Mg5Au3 [P63/mcm], Li substituting for Mg (8-fold site), 1 in 20 by DFT (r2SCAN) (remark: doubtful) -> DOS within ~0.4 eV of E_F 0.299 states/eV per atom
CoPd5 [R32], Fe_Co, 1 in every 4 substituted by DFT (PBEsol) -> cell length a 4.693 Å, unit cell dimension c 13.32 Å, mean dopant-site bond length (CN = 12) 2.713 Å, ΔV/V (per-atom volumes) 0.280 %
Ba3UFeSe6 [R-3c], In_Fe, 1 in every 4 substituted by DFT (PBEsol) (remark: not the ground state) -> DOS within ~0.4 eV of E_F 0.794 states/eV per atom, spin polarisation near the Fermi level 47.07 %, total magnetization of the cell 17.48 μ_B, maximum site-projected spin moment 2.955 μ_B
delafossite AgGaO2 [R-3m], Ru_Ga, 1 in every 7 substituted by DFT (PBEsol) (remark: doubtful: two programs disagree under PBEsol) -> maximum site-projected spin moment 0.848 μ_B
Zr3TiSe2Te6 [P2/m], two-dimensional structure, thickness of 2 layers by MVS -> electron work function 5.24 eV
Sc2PAs [R-3m] by hybrid DFT (HSE06) (remark: doubtful: it includes the strain energy of another functional's geometry) -> heat of formation -1.66 eV per atom
rhombohedral Al4C3 [R-3m], Cl substituting for C (6-fold site), 1 in 21 by hybrid DFT (HSE06) (remark: doubtful: it includes the strain energy of another functional's geometry) -> substitution energy E_sub 4.14 eV
SrMg6Al2 [P4/mmm], K_Sr, 1 in every 4 substituted by DFT (r2SCAN) -> cell length a 4.697 Å, unit cell dimension c 10.01 Å, mean dopant-site bond length (CN = 16) 3.665 Å, ΔV/V (per-atom volumes) 0.758 %